Computed values

LaAuS2 (Pbcm), Cl substituting for S (5-fold site), 1 in 16 by DFT (PBEsol) -> substitution energy 0.31 eV
Mg3Zn4O7 (C2), Cl substituting for O (site 3 of 4), 1 in 14 by hybrid DFT (HSE06) (remark: doubtful: it includes the strain energy of another functional's geometry) -> substitution energy 3.37 eV
Ag2HPO4 (P3112), Cd substituting for Ag (5-fold site), 1 in 6 by DFT (PBEsol) -> substitution energy -0.82 eV
strontium gold silicide SrAuSi (P-3m1), Ca substitutional on Sr (Ca_Sr), on 1 of 18 sublattice sites by hybrid DFT (HSE06) (remark: doubtful: it includes the strain energy of another functional's geometry) -> substitution energy 0.06 eV
Mn-Co compound Mn7Co (Fm-3m), Ni substitutional on Co (Ni_Co), on 1 of 4 sublattice sites by DFT (r2SCAN) (remark: doubtful: it includes the strain energy of another functional's geometry) -> substitution energy -3.31 eV
Au-In compound Au13In3 (P-6m2), Cd substitutional on In (Cd_In) (site 1 of 2), on 1 of 6 sublattice sites by MS-PBEl (remark: doubtful: it includes the strain energy of another functional's geometry) -> substitution energy 0.02 eV
Hf-Co-Pt compound Hf5Co2Pt (Fmmm), Pd substitutional on Pt (Pd_Pt), on 1 of 4 sublattice sites by hybrid DFT (HSE06) -> substitution energy 1.27 eV
magnesium cadmium selenide MgCdSe2 (P-4m2), Bi substitutional on Se (Bi_Se), on 1 of 16 sublattice sites by DFT (PBEsol) -> substitution energy 3.19 eV
Sr2AlNbO6 (Fm-3m), Au substituting for Al, 1 in 4 by r²SCAN+rVV10 -> substitution energy 10.91 eV
anti-Ruddlesden–Popper Bi2Ca4O, As substitutional on Bi (As_Bi), on 1 of 10 sublattice sites by DFT (PBEsol) -> substitution energy -0.55 eV
9R-RuBaO3 (R-3m), La substitutional on Ba (La_Ba) (site 2 of 2), on 1 of 6 sublattice sites by hybrid DFT (HSE06) (remark: doubtful: it includes the strain energy of another functional's geometry) -> substitution energy -1.79 eV
strontium yttrium fluoride SrYF5 (C2/c), Cd substitutional on Y (Cd_Y), on 1 of 4 sublattice sites by r²SCAN+rVV10 (remark: doubtful: it includes the strain energy of another functional's geometry) -> substitution energy 11.31 eV
strontium magnesium platinum germanide SrMg2PtGe (I4mm), In substitutional on Mg (In_Mg), on 1 of 10 sublattice sites by DFT (r2SCAN) -> substitution energy -0.29 eV
Ca-Ni-Zn compound CaNi2Zn3 (P6/mmm), Cu substitutional on Ni (Cu_Ni), on 1 of 12 sublattice sites by DFT (PBEsol) -> substitution energy 0.36 eV
Zn2Cd2S3Te (R3m), Cl substitutional on Te (Cl_Te), on 1 of 4 sublattice sites by DFT (r2SCAN) -> substitution energy -0.69 eV
LaPd2Al3 (P6/mmm), Ni substituting for Pd, 1 in 12 by MACE-MPA-0 (machine-learned potential) -> substitution energy 0.84 eV